Computed values

Compound; System; Functional; Remark; Energy of the heaped or upright form relative to the flat-lying form [eV]
3-atom Mg cluster on θ-TaN(0001) terminated by one monolayer of NH in the next N positions; not reacted with the substrate; GGA-PBEsol; "the same calculation in r2SCAN+rVV10 missed its lab check; rests on an intact structure that is metastable against reacting with the surface; an idealized termination"; 0.32
Ti5 cluster on Ag(111); not reacted with the substrate; RPBE; the same calculation in r2SCAN+rVV10 missed its lab check; -0.51